At the CCSD(T)//ωB97X-D3(BJ) level, the gas-phase ion-pair formation e⁻ + Nb(OEt)2 → Nb(OEt)⁺ + OEt⁻ + e⁻ (remark: not checked against measurements) shows a thermochemical threshold energy at 0 K of 9.67 eV.
At the HSE06 hybrid DFT level, the Mo_Al defect in wurtzite AlN (P6₃mc) (total magnetic moment 4 μB for q = -1 and 5 μB for q = -2) (remark: such values missed their lab check) shows a relaxation energy (charge -1, from the geometry of charge -2) of 0.89 eV, a Huang Rhys factor (charge -1, from the geometry of charge -2) of 31, an effective phonon energy (charge -1, along the -1/-2 configuration coordinate) of 23 meV, a relaxation energy (charge -2, from the geometry of charge -1) of 0.88 eV, a Huang Rhys factor (charge -2, from the geometry of charge -1) of 29 and an effective phonon energy (charge -2, along the -1/-2 configuration coordinate) of 25 meV.
At the G0W0@ωB97X-D3(BJ)//ωB97X-D3(BJ) level, gaseous SiPh(OMe)3 (name: trimethoxy(phenyl)silane) shows a binding energy of occupied level 7 (counted from the highest, with levels of like energy grouped) of 12.2 eV, a binding energy of occupied level 8 (counted from the highest, with levels of like energy grouped) of 12.4 eV, a binding energy of occupied level 9 (counted from the highest, with levels of like energy grouped) of 12.6 eV, a binding energy of occupied level 10 (counted from the highest, with levels of like energy grouped) of 13.8 eV, a binding energy of occupied level 11 (counted from the highest, with levels of like energy grouped) of 14.4 eV and a binding energy of occupied level 12 (counted from the highest, with levels of like energy grouped) of 15.0 eV.
According to RPBE//r2SCAN+rVV10, the reaction SnCl3* → SnCl2* + Cl* (decomposition of an adsorbed fragment; the group's Cl moves to a surface Si atom that is three or more bonds from its site, and its Sn atom bonds to a surface Si atom that is three or more bonds from its site) at the two atoms of one dimer (Si-SnCl3 and Si-Cl) on otherwise unpassivated Si(001)-(2×1) (cell cross-section 2.36 nm² parallel to the surface) (remark: r2SCAN+rVV10 missed its lab check on barriers; a higher saddle may lie on the way; may be too high, as neighbouring dimers tilt alike at a saddle; the saddle covers only a later part of the step; the surface rearranged as it relaxed) has an activation barrier (from the start of the path) of 0.05 eV and an overall barrier (largest rise from any state to a later one) of 0.06 eV.
According to HSE06 hybrid DFT, Hf on Si's site near the interface of monoclinic HfO2(001) on amorphous SiO2 (z = 1.6 Å into a-SiO₂ (z = 0 at interface 2), bonding neighbors: 4 O) (remark: one site in one model; one charge is only metastable; includes a wider rearrangement of the stack; its depth differs with its charge; this method missed its lab check; includes rebonding) has a mass-weighted displacement ΔQ between the charge states (+1/0) of 26.2 amu^½ Å.
According to optB88-vdW on rev-vdW-DF2 geometries, an ordered monolayer of the carboxylic acid C13H10O2 (R-COOH → RCOO* + ½ H2, R = biphenyl-4-yl) on unmodified platinum (111) (2-molecule cell, 5 molecules/nm²) (remark: this kind of calculation missed its lab check; such changes were mostly too negative; noisy by about 0.05 eV) has a change in work function on coating of -2.38 eV.
According to rev-vdW-DF2, Ru(tmm)(CO)3 adsorbed on Ru(0001) precovered with 7.5 CO per nm² (1.59 nm² cell, tmm: trimethylenemethane) has a net Bader charge on the adsorbate of -0.63 e, a work function change on adsorption of -0.41 eV and a highest harmonic wavenumber of the adsorbate of 3154 cm-1.
According to HSE06 hybrid DFT, the La_Hf-V_O complex in monoclinic HfO₂ (P2₁/c) (minimum-energy configuration at every charge state) (remark: not checked against measurements) has a change in formation energy at a hydrostatic volume change of -1.5% (charge +1, Fermi level at the valence band top) of 145 meV, a change in formation energy at a hydrostatic volume change of +1.5% (charge +1, Fermi level at the valence band top) of -177 meV, a change in formation energy at -2% biaxial strain in the (001) plane (charge +1, Fermi level at the valence band top) of 195 meV, a change in formation energy at +2% biaxial strain in the (001) plane (charge +1, Fermi level at the valence band top) of -306 meV, a change in formation energy at -1% strain under uniaxial stress along [100] (charge +1, Fermi level at the valence band top) of -1 meV and a change in formation energy at +1% strain under uniaxial stress along [100] (charge +1, Fermi level at the valence band top) of -14 meV.
According to HSE06-D3(BJ)//r2SCAN+rVV10 with a ωB97M-V cluster correction, the etch step (*O)SiF3 + HF(g) + NH3(g) → *OH + NH3(g) + SiF4(g) (HF breaking the last Si-O back bond, with NH3 as the proton's relay; once the site has reacted with 2 HF) on amorphous SiO₂ with 1.4 × 10¹⁴ free OH groups/cm² (Si center with bond distances of 1.56, 1.57 and 1.58 Å to F and 1.59 Å to O before reaction, 1.59 Å bond cleaved, 1.45 nm² simulation cell) (remark: not checked against measurements; one patch of a glass that a learned potential made; one site of one small amorphous model; the surface is metastable, as it has a lower form) has a co-adsorption energy of both molecules before reaction (negative if bound) of -1.07 eV, a reaction energy (from the separated reactants to the separated products) of 0.01 eV, a reaction energy (from the separated reactants to the adsorbed products, before desorption) of -1.07 eV and a desorption energy of both gaseous products of 1.07 eV.
At the HSE06 at r2SCAN's lattice level, N on O's site next to interstitial H in cubic Y2O3 (Ia-3) (charge 0, C1 symmetry, local vibrational mode: the highest of 3, mainly a stretch of N-H) shows a harmonic wavenumber of 3327 cm-1.
At the transition-state theory with Eckart tunneling on r2SCAN-D4//ωB97X-D3(BJ) level, the gas-phase formation of SiClI₃ and HCl from SiCl₂I₂ and HI by protonolysis (remark: the same calculation in ωB97M-V missed its lab check on rates) shows a log10 of the rate constant in cm³ molecule⁻¹ s⁻¹ (100 °C, high-pressure limit) of -36.0, a log10 of the rate constant in cm³ molecule⁻¹ s⁻¹ (200 °C, high-pressure limit) of -31.3, a log10 of the rate constant in cm³ molecule⁻¹ s⁻¹ (300 °C, high-pressure limit) of -28.2 and a log10 of the rate constant in cm³ molecule⁻¹ s⁻¹ (400 °C, high-pressure limit) of -26.0.
According to r2SCAN ΔSCF on r2SCAN+rVV10 geometries, a surface Zn atom (bonded to 4 O; 1.3 Å below the adsorbate-free surface's top heavy atom) beside the adsorbed product of the step O-H* + Sn(OMe)4 → O-Sn(OMe)3* + MeOH on hydroxylated wurtzite ZnO(0001), with 5.6 bridging OH per nm² (coverage 0.92 per nm²) (remark: its lab check passed, but had no case like this; the slab has an unscreened polarization field; the slab's own field lowers the top's lines by roughly 0.2 eV against the substrate's; the product may have lower forms) has a core-level Zn 2p3/2 binding-energy shift (relative to the substrate's own line) of 0.69 eV and an initial-state part of the Zn 2p3/2 shift (relative to the substrate's own line) of 0.52 eV.
At the HSE06 hybrid DFT level, an N vacancy near the interface of SiO2 on GaN(1-100) (6.2 Å into the GaN from interface 1, at a site bonded to 4 Ga, Fermi level at the VBM of GaN, against N2 molecules) (remark: one site in one model; not checked against measurements) shows a formation energy (charge +3) of 0.22 eV, a formation energy (charge +2) of 0.69 eV, a formation energy (charge +1) of 1.10 eV, a formation energy (charge 0) of 4.03 eV and a formation energy (charge -1) of 7.11 eV.
At the rev-vdW-DF2 level, the band of the antisymmetric Si-N stretch of N bonded to Hf and three Si (the lower in wavenumber of 2 such; one mode per cell) at the reacting site after the step N-H* + HfCl4 → N-HfCl3* + HCl on amorphous Si₃N₄ with 4.3 NH₂/nm² and 4.3 NH/nm² (cell covering 1.2 square nanometres) (remark: such values missed their lab check in r2SCAN+rVV10; one small patch, and a learned potential made the glass; the product may have lower forms) shows a harmonic wavenumber of 798 cm-1.
According to r2SCAN meta-GGA, wurtzite Zn0.67Mg0.33O with Al on 12.5% of the cation sites and compensating vacancies on 6.25% of the cation sites (stress-free, one quasi-random Zn23Mg16Al6O48 cell, uniform polarization reversal through the layered hexagonal structure) (remark: the same calculation in r2SCAN+rVV10 missed its lab check; real films switch at far lower fields) has an intrinsic coercive field from the path's steepest slope (forward) of 11.1 MV/cm and an intrinsic coercive field from the path's steepest slope (backward) of 10.2 MV/cm.
According to ωB97M-V/SMD//B3LYP-D4, aqueous hydrolysis of the Si–O bond in the Al silicate model cluster Si(OH)₃-OAl(OH)₂(H₂O) with the assistance of H₃PO₄ (3 extra explicit H2O, [etchant] = 1 M, associative pathway) (remark: this method missed its lab check; the change with temperature is unreliable; the metal has fewer neighbors than in many solids, so may react far more easily than its film; the metal may hold too few waters; forms with a further bridge, which can be much lower, were left out) has a Gibbs energy barrier at 80 °C (largest rise from the reactants or any minimum reached first) of 84.7 kJ/mol, a log10 of the Eyring rate per bond in s⁻¹ (80 °C, 1 mol/L of etchant) of 0.3 and a log10 of the Eyring rate per bond in s⁻¹ (160 °C, 1 mol/L of etchant) of 2.2.